Computed values

Formula & Symmetry & Case & Theory & Remark & Lowest q = 0 optical phonon frequency ν_opt (minus sign if imaginary) [cm⁻¹] \\
\hline
TiSnS₂Se₂ & C2/m & - & DFT-LDA & - & -37.56 \\
Zn₂PI & P3m1 & - & PET-OMat-S (machine-learned potential) & - & 46.96 \\
Pt2GeSi & Pmc21 & - & PET-MAD-S 1.6 (machine-learned potential) & - & -31.54 \\
K₄BePAs & R3m & - & DFT (PBE) & - & 46.32 \\
BN (boron nitride) & P6̄m2 & sheet, 1 layer & rev-vdW-DF2 & - & 803.9 \\
CuSn₄ & Ccce & - & PET-MAD-S 1.6 (machine-learned potential) & doubtful & 27.60 \\
Pt₂Bi₃Sb & R3̄ & - & PET-MAD-S 1.6 (machine-learned potential) & - & 43.63 \\
InAlNSb & R3m & - & PET-OMAD-S (machine-learned potential) & - & 70.96 \\